DFT results

Formula; Case; Theory; Remark; Result
oxygen vacancy with incorporated nitrogen near the interface between amorphous Al₂O₃ and the amorphous InGaZnO₄ beneath it; 2.5 Å into the amorphous InGaZnO4 from interface 2; HSE; one site in one model; "total spin moment in charge state -1 0.00 μB; closest-neighbor bond length of the N atom, to Ga, charge state -1 1.888 Å; q_IAO(N), charge state -1 -1.11 e"
NH(ads) on bare α-phase Al₂O₃(0001); coverage 0.73 per nm², intact; HSE06-D3//r2SCAN+rVV10; not checked against measurements; energy of adsorption, negative when adsorption is favorable -1.60 eV